First-principles data

clean GaSb(110), neutral Bi atom on Sb's site, 1.58 nm² cell by RPBE//r²SCAN+rVV10 (remark: r2SCAN+rVV10 missed its lab check) → E_seg(6→surface), negative = favourable -0.31 eV, 6th-to-2nd-layer segregation energy, negative when segregation is favoured -0.04 eV, segregation energy from the sixth atomic layer to the third atomic layer, negative if favourable -0.05 eV, E_seg, 6th → 4th layer (negative if favorable) -0.01 eV
bare InAs(110), neutral Al atom on In's site, 1.57 nm² cell by RPBE//r²SCAN+rVV10 (remark: r2SCAN+rVV10 missed its lab check) → E_seg(6→surface), negative = favourable 0.32 eV, 6th-to-2nd-layer segregation energy, negative when segregation is favoured 0.01 eV, segregation energy from the sixth atomic layer to the third atomic layer, negative if favourable -0.02 eV, E_seg, 6th → 4th layer (negative if favorable) 0.00 eV
bare GaAs (110) slab subjected to +3.0% in-plane strain, neutral Si atom on Ga's site, 1.44 nm² cell by HSE06-D3(BJ)//r²SCAN+rVV10 (remark: r2SCAN+rVV10 missed its lab check; its electronic state is in doubt) → E_seg(6→surface), negative = favourable -0.84 eV, 6th-to-2nd-layer segregation energy, negative when segregation is favoured -0.48 eV, E_seg, 6th → 4th layer (negative if favorable) -0.18 eV
bare AlAs(110), neutral Se atom on As's site, 1.36 nm² cell by r²SCAN+rVV10 (remark: this method missed its lab check; may include the trapping of the dopant's carrier) → E_seg(6→surface), negative = favourable -0.82 eV, 6th-to-2nd-layer segregation energy, negative when segregation is favoured -0.14 eV, segregation energy from the sixth atomic layer to the third atomic layer, negative if favourable -0.33 eV, E_seg, 6th → 4th layer (negative if favorable) -0.24 eV
bare GaAs(110), neutral O atom on As's site, 1.35 nm² cell by rev-vdW-DF2//r²SCAN+rVV10 (remark: r2SCAN+rVV10 missed its lab check; includes a rearrangement of the surface) → E_seg(6→surface), negative = favourable -0.94 eV, segregation energy from the sixth atomic layer to the third atomic layer, negative if favourable 0.00 eV, E_seg, 6th → 4th layer (negative if favorable) -0.09 eV